At the r²SCAN level, V_O–H complex near the a-Al2O3/a-SiO2 interface (5.2 Å into the amorphous Al2O3 from interface 1) (remark: one site in one model; includes a wider rearrangement of the stack; a lower structure may be missing; the passivant doesn't stay bonded at the defect; its depth differs with its charge; not checked against measurements) shows a defect passivation energy, H2 molecule reference, mid-gap Fermi level of amorphous Al2O3 (negative = energy released) of -0.59 eV.
At the RPBE//rev-vdW-DF2 level, the reaction SiH3CH3* → SiH2CH3* + H* on Co/Si-terminated CoSi(100) precovered with 3.2 Me-amd per nm² (1.56 nm² cell, Me-amd: N,N'-dimethylacetamidinate) (remark: the layer rearranges into a lower form than its reference; the layer has a lower arrangement that the search missed) shows a reverse reaction barrier with respect to separately adsorbed products of 0.86 eV.
At the LAK on r2SCAN geometries level, an O atom (neighbours Ga at 1.87 Å (which has 4 O), Ga at 1.92 Å (3 O), Zn at 2.02 Å (4 O), In at 2.31 Å (6 O); 3.04 Å from the defect) at interstitial H (charge -1; as H on metal; nearest metals Ga at 1.5 Å, Zn at 2.3 Å, Ga at 3.1 Å, Ga at 3.2 Å and Ga at 3.2 Å) in amorphous InGaZnO_x (In/Ga/Zn molar ratio 1/2/1) (remark: such values missed their lab check; a learned potential made the glass; usually not the lowest form at this charge) shows a nuclear quadrupole coupling constant C_Q of ¹⁷O of 2.23 MHz and a quadrupolar asymmetry of 0.08.
According to optB88-vdW//rev-vdW-DF2, HI adsorbed on Ru(0001) precovered with 5.9 C2H5 per nm² (1.02 nm² cell) (remark: the same calculation in rev-vdW-DF2 missed its lab check on clean surfaces; an adsorbed state may be short-lived; it binds differently on the clean surface) has a change in adsorbate binding energy from the clean surface (positive = weakened, negative = strengthened) of 0.46 eV.
According to PBEsol ΔSCF on r2SCAN+rVV10 geometries, a Zr atom (bonded to 4 O, and to 3 O of the surface) of intact adsorbed Zr(OMe)4 on hydroxylated α-Al2O3(0001), with 15.3 bridging OH per nm² (coverage 0.73 per nm²) (remark: its lab check passed, but had no case like this; its calibration, in a metal, may not carry over; less sure for a transition metal in a compound) has a BE(Zr 3d5/2) relative to E_vac of the surface prior to adsorption (single-line experimental calibration) of 185.14 eV.
According to rev-vdW-DF2, Si dopant at the coincidence-site-lattice interface between Ru(0001) and two stacked graphene sheets (one solute atom per 0.82 nm², matched at 13:16 surface cells, rotated by 13.9°, graphene strained by -1% and -1%) (remark: the same calculation in r2SCAN missed its lab check; an idealized interface, with no sites tried inside the graphene) has a Rice-Wang embrittlement energy per solute atom, signed negative for embrittlers and positive for cohesion enhancers, solute ending up on the Ru fracture surface of -0.07 eV.
According to HSE06, Sc_Mg-Sc_Mg in B1 magnesium oxide (charge +1, spin 1/2, about D2h symmetry, nucleus: O with 6 Mg at 2.06 to 2.11 Å, 4.73 Å from the atom with the most spin, mean of 4 alike) has an oxygen-17 hyperfine interaction tensor eigenvalue closest to zero of -0.43 MHz, a ¹⁷O A-tensor eigenvalue of intermediate magnitude of -0.45 MHz, a largest-magnitude principal value of the ¹⁷O hyperfine tensor of -0.70 MHz and a core contribution to the ¹⁷O Fermi contact term of 0.01 MHz.
According to r2SCAN on r2SCAN+rVV10 geometries, the reaction Zn-O + NH3 → Zn-NH2 + H-O of one molecule with one Zn-O bond in amorphous ZnSnO3 (at the bond with the lowest transition state found) (remark: barely checked against measurements; a learned potential made the glass; probably about 0.2 eV too low, to judge by coupled cluster on molecules; the search is unsure in glasses with a metal; a higher saddle may lie on the way) has an E_a (from the molecule's lowest state next to the bond) of 0.60 eV.
According to r²SCAN, an O atom (bonded to 1 In, 1 Ga and 1 Zn; 2.64 Å from the defect) at interstitial H (charge +1; as a hydroxyl; nearest metals Ga at 2.3 Å, Zn at 2.5 Å, In at 2.6 Å, Ga at 3.0 Å and In at 3.2 Å) in amorphous InGaZnO_x (In/Ga/Zn molar ratio 2/3/1) (remark: not checked against measurements; a learned potential made the glass; without the cell's charged background, about 0.2 eV higher per unit of positive charge; with the core hole its sign may differ) has an O 1s BE shift (initial state only) vs. mean O BE of the defect-free film of 0.20 eV and an O 1s binding energy shift without final-state effects, relative to the same atom in the absence of the defect of 0.09 eV.
At the ωB97X-D3(BJ) level, the gas-phase reaction MoH2Cp2 + Si(NH2)4 → MoH2(NH2)Cp + Si(NH2)3(cyclo[CHCHCHCHCH]) (second reactant: a molecular model of an amino group; surface modeled: silicon nitride) shows a d(Mo-C) for the reacting bond of reactant 1 of 2.22 Å, a Mayer bond order of the first reactant's reacting molybdenum–carbon bond of 2.41, a Hirshfeld charge of Mo in the first reactant of 0.35 e, a reacting Si-N bond distance in reactant 2 of 1.72 Å, a Mayer bond order (MBO) of the reactive Si–N bond in the second reactant of 1.18 and a Hirshfeld (stockholder) charge of silicon in the second reactant of 0.46 e.
At the ωB97M(2)//PBE0-D3(BJ) level, the gas-phase reaction Zn(C2H5)2 → ZnH(C2H5) + C2H4 (remark: the same calculation in ωB97M-V missed its lab check on main-group barriers) shows an activation enthalpy at 298 K (one step) of 189.8 kJ/mol.
According to PBEsol on HSE06 geometries, Ga on As's site next to a vacancy of As in zinc-blende GaAs (space group F-43m) (charge 0, spin 1/2, about C1 symmetry, nucleus: As with 4 Ga at 2.45 to 2.47 Å, 4.21 Å from the atom with the most spin) has an atomic spin population (Voronoi partitioning) of 0.022 electrons.
According to PBEsol on HSE06 geometries, V_C-Be_C in cubic diamond (carbon) (charge -2, spin 1, about C3v symmetry, nucleus: C with 3 C at 1.51 to 1.52 Å, with the most spin, mean of 3 alike) has an isotropic ¹³C hyperfine coupling constant of 106 MHz, a b(¹³C) (where A∥ = a + 2b) of 22.6 MHz and an atomic spin population (Voronoi partitioning) of 0.426 electrons.
At the LAK on r2SCAN geometries level, an In atom (bonded to 6 O; 3.22 Å from the defect) at interstitial H (charge +1; as a hydroxyl; nearest metals Zn at 2.5 Å, Zn at 2.6 Å, In at 2.8 Å, In at 2.8 Å and In at 3.2 Å) in amorphous InGaZnO_x (In/Ga/Zn molar ratio 2/1/2) (remark: such values missed their lab check, which had only other elements; a learned potential made the glass; includes a lasting rearrangement of the glass; the sign means little, as η is near 1) shows a ¹¹⁵In NMR quadrupolar coupling parameter C_Q of -269 MHz.
According to HSE06, S_N-B_Al in wurtzite aluminum nitride (space group P63mc) (charge 0, spin 1/2, about Cs symmetry, nucleus: Al with 4 N at 1.86 to 1.90 Å, 4.81 Å from the atom with the most spin, mean of 2 alike) (remark: this charge is never the stable one) has a ²⁷Al quadrupolar coupling constant of 2.28 MHz, a η_EFG of 0.78, an atomic spin population (Voronoi partitioning) of 0.005 electrons, an integrated s spin density inside the atomic PAW sphere of 0.003 electrons and a N_p↑ − N_p↓ in the atom's PAW sphere of 0.002 electrons.
At the r²SCAN level, a Zn atom (bonded to 4 O; to 5 O without the defect; 3.61 Å from the defect) at an O vacancy holding one H (charge +1; as H on metal; the missing O was bonded to 3 In and 2 Zn; nearest metals Zn at 1.9 Å, In at 2.1 Å, In at 2.5 Å, In at 2.7 Å and Zn at 2.7 Å) in amorphous ternary oxide containing indium and zinc in a mole ratio of 1 to 2 (remark: such values missed their lab check; a learned potential made the glass) shows a C_Q (e²qQ/h) of ⁶⁷Zn of -21.7 MHz and a quadrupolar asymmetry of 0.58.
At the B3LYP-D4/C-PCM level, the first transition state in the aqueous cleavage of the Si-N bond of Si(NH2)(OH)2-N(SiH3)2 (a cluster model of silicon nitride) by HF2⁻ with NH4⁺ (3 further explicit waters, etchant at 1 mol/L, its parts already together, associative path; at this point: Si-F forms) shows a d(Si–N) for the bond to the leaving group of 1.712 Å, a modulus of the imaginary frequency ω_i of 136 cm^-1, a bond-forming Si–F distance of 2.277 Å and a ∠(forming bond, bond to LG) of 81 degrees.
According to r²SCAN, the 48 Ga atoms in amorphous ternary oxide containing gallium and zinc in a mole ratio of 2 to 1 (defect-free, quenched sample 4) (remark: such values missed their lab check; a learned potential made the glass) has a ⁷¹Ga C_Q magnitude averaged over all sites of 16.6 MHz, an average absolute ⁷¹Ga NQCC (C_Q) across the 39 sites bonded to 4 O atoms of 17.5 MHz and an average absolute ⁷¹Ga NQCC (C_Q) across the 9 sites bonded to 5 O atoms of 12.7 MHz.
According to HISS, a vacancy on the Si site near the SiO2-on-4H-SiC(1-100) interface (2.8 Å into the 4H-SiC from interface 1, at a site bonded to 4 C) (remark: one site in one model; shallow levels aren't counted; the defect moves or rebonds away from this site) has a stable charge state at the VBM of 4H-SiC of 2 e and a q(E_F = E_C), 4H-SiC of -3 e.
At the G0W0@ωB97X-D3(BJ)//ωB97X-D3(BJ) level, gaseous Zn(NEt2) (name: (diethylamido)zinc) (remark: not checked against measurements) shows an ionisation energy of occupied level 7, counted from the highest, degenerate levels grouped of 13.0 eV, an ionisation energy of occupied level 8, counted from the highest, degenerate levels grouped of 13.7 eV, an ionisation energy of occupied level 9, counted from the highest, degenerate levels grouped of 14.4 eV, an ionisation energy of occupied level 10, counted from the highest, degenerate levels grouped of 14.5 eV, an ionisation energy of occupied level 11, counted from the highest, degenerate levels grouped of 15.2 eV and an ionisation energy of occupied level 12, counted from the highest, degenerate levels grouped of 15.5 eV.
At the binary-encounter-Bethe (BEB) theory on Hartree-Fock orbitals with an ωB97M-V threshold level, gaseous SnMe(OMe)3 (name: trimethoxo(methyl)tin) (remark: this method missed its lab check) shows a maximum total electron ionization cross section σ_max of 19.4 Å².
At the rev-vdW-DF2 level, an ordered monolayer of the carboxylic acid C9H18O2 (R-COOH → RCOO* + H*, R = octyl, H* on a surface anion) on bare tetragonal SrTiO3(001), SrO-ended (4.95 molecules per nm², 3 per cell) (remark: not checked against measurements) shows a monolayer formation energy per molecule from the uncoated substrate and the vapor (negative values favorable) of -2.55 eV and an areal reaction energy ΔE/A (uncoated surface and gas as reference, ΔE < 0 favorable) of -12.6 eV/nm².
According to DD-RSH-CAM, Co on Dy's site in Dy2O3 (space group Ia-3) (on the 8a site with 6 O neighbours at a mean 2.28 Å) (remark: this method missed its lab check on levels) has an emission FWHM at room temperature for electron capture in charge state 0 of 0.77 eV.
According to ωB97X-D3(BJ), gaseous Sc(allyl)3⁺ (doublet, cation of: tris(allyl)scandium) has a center-to-ligand d_min(Sc–C) of 2.255 Å, a largest Sc–C separation between centre and ligand of 2.786 Å, a smallest allyl-Sc-allyl angle of 114 degrees and a largest allyl-Sc-allyl angle of 126 degrees.
At the rev-vdW-DF2 level, an ordered monolayer of the phosphonic acid C18H39O3P (R-PO(OH)2 → RPO3H* + ½ H2, R = octadecyl) on pristine TiN(100) (3.2 molecules per nm², 2 per cell) (remark: this kind of calculation missed its lab check; such changes were mostly too negative) shows a work function shift ΔΦ on coating of 0.32 eV.
According to RPBE on r2SCAN geometries, vacancy-mediated Be diffusion in niobium (space group Im-3m) (on Nb's site, paired with a vacancy of Nb) (remark: not checked against measurements) has an activation energy for migration in three dimensions of 0.89 eV, an energy of the highest solute–vacancy exchange transition state above the lowest-energy solute–vacancy pair of 0.89 eV and a binding energy of the solute–vacancy pair (positive values mean binding) of 0.39 eV.
At the r²SCAN level, a Ga atom (bonded to 5 O at 1.81 to 2.07 Å) in amorphous InGaZnO_x (In/Ga/Zn molar ratio 10/1/1) (defect-free, quenched sample 5) (remark: such values missed their lab check; a learned potential made the glass) shows a ⁷¹Ga quadrupolar coupling constant C_Q of -17.0 MHz and a quadrupolar asymmetry of 0.84.
According to r2SCAN+rVV10, polar orthorhombic (Pca21) Hf0.5Zr0.5O2 with Ga on 6.25% of the cation sites and P on 6.25% of the cation sites (stress-free, one quasi-random Hf14Zr14Ga2P2O64 cell) has a mean atomic charge of Ga from Bader analysis of 1.99 e, a mean atomic charge of Hf from Bader analysis of 2.73 e, a mean atomic charge of Zr from Bader analysis of 2.69 e, a mean atomic charge of P from Bader analysis of 3.85 e and a mean atomic charge of O from Bader analysis of -1.37 e.
At the HSE06 on r2SCAN geometries level, an O atom (bonded to 1 Ga and 3 Zn; 2.73 Å from the defect) at an O vacancy holding one H (charge +1; as H on metal; the missing O was bonded to 1 Ga and 3 Zn; nearest metals Ga at 1.9 Å, Zn at 2.0 Å, Zn at 2.5 Å, Zn at 2.6 Å and Zn at 3.5 Å) in amorphous Ga-Zn oxide (Ga:Zn = 1:2) (remark: such values missed their lab check; a learned potential made the glass) shows a nuclear quadrupole coupling constant C_Q of ¹⁷O of 3.37 MHz.
At the RPBE at r2SCAN's lattice level, N_O-Li_Ga in monoclinic gallium oxide (charge +1, at a 3-fold site of O and a 4-fold site of Ga, C1 symmetry) shows a N–O bond length at the defect of 1.285 Å and a ⟨d(Li–O)⟩ over 2 O neighbors of the defect Li of 1.800 Å.
According to rev-vdW-DF2, an ordered monolayer of the thiol C6H6S (R-SH → RS* + H*, R = phenyl, H* on a surface anion) on pristine RuO2(110) (remark: not checked against measurements; r2SCAN+rVV10's magnetism here may be an artefact; a small difference, which magnifies errors; at one density or more, without spin, though the layer may be magnetic) has a reaction energy ΔE_r per molecule inserted into the monolayer (from 2.55 to 3.40 molecules/nm², negative if downhill) of -1.3 eV and a reaction energy ΔE_r per molecule inserted into the monolayer (from 3.40 to 5.10 molecules/nm², negative if downhill) of -1.3 eV.
At the transition-state theory on r2SCAN on r2SCAN+rVV10 geometries level, one triplet O2 molecule in glassy Y2Si2O7 (remark: not checked against measurements; a learned potential made the glass; the search can miss sites where the gas takes an electron or reacts; uncertain by an order of magnitude or more; a real film may be far more permeable; in some cells a lower path may be missing, or what the saddle joins is unconfirmed, or the barrier is only a lower bound for its path, or the gas is partly an ion, which semilocal DFT favours, or some of the gas's spin passes to the glass, or one of the path's saddles is unconfirmed, so the barrier may be too low, or the top is approximate, as no saddle converged) shows a log10 P (P in mol m⁻¹ s⁻¹ Pa⁻¹, dilute gas, 25 °C, median of 5 cells) of -67.3, a log10 P (P in mol m⁻¹ s⁻¹ Pa⁻¹, dilute gas, 200 °C, median of 5 cells) of -48.2, a log10 P (P in mol m⁻¹ s⁻¹ Pa⁻¹, dilute gas, 400 °C, median of 5 cells) of -38.5 and a log10 P (P in mol m⁻¹ s⁻¹ Pa⁻¹, dilute gas, 900 °C, median of 5 cells) of -28.5.